Crystal	Space group	Case	Theory	Remark	Surface energy γ [J/m^2]
Ba₃Sc₂Te₂O₁₂	P-6m2	(10-11) slab	r2SCAN meta-GGA	may be polar	1.0
Cu₂HgSiSeS₃	Cm	(010) slab	r2SCAN meta-GGA	-	0.5
alpha-ZnP2	P43212	(001) surface	r2SCAN meta-GGA	-	0.6
RbBa₇Sc₄Nb₄O₂₄	Cm	(001) slab	r2SCAN meta-GGA	may be polar	1.1
Sc₂Zr₃In₁₀Pb₅	F222	(051) slab	r2SCAN meta-GGA	-	0.6
AgIn(SO₄)₂	C2/m	(112) slab	r2SCAN meta-GGA	-	0.4
TaPt₅Si	P4/mmm	(001) slab	r2SCAN meta-GGA	-	1.3
Cs₃CaSn₂Br₉	Pnma	(110) slab	r2SCAN+rVV10	perhaps lowered by a distortion	0.2
Mo₂N₃	Cm	(13-2) slab	r2SCAN meta-GGA	-	2.1
LiMg₂CdAlS₅	Cc	(110) slab	r2SCAN+rVV10	-	0.6
Ba4Sr4Ca4H5F19	C2	(012) surface	r2SCAN meta-GGA	may be polar	0.6
Bi₁₂PdTa₂WO₂₈	P1	(1-10) slab	r2SCAN meta-GGA	may be polar	0.6